First-principles data

With LAK ΔSCF on r2SCAN geometries, we obtain for an In atom (with a share of the trapped electrons; neighbours O at 2.15, 2.15, 2.22, 2.23 and 2.50 Å; nearest metal In at 2.98 Å; 2.0 Å from the defect) at an O vacancy holding one H (charge -1; as H on metal; the missing O was bonded to 2 Ga and 1 Zn; nearest metals In at 2.0 Å, In at 2.1 Å, In at 2.4 Å, Ga at 2.8 Å and Ga at 3.5 Å) in amorphous InGaZnO4 (remark: not checked against measurements; a learned potential made the glass; it may ionize in a larger cell; metals trap two of the electrons, and in HSE06 such forms are almost never as stable as charge +1; without the cell's charged background, about 0.2 eV higher per unit of positive charge) an In 3d core-level shift (CLS) from the mean In binding energy in the pristine film of -0.48 eV.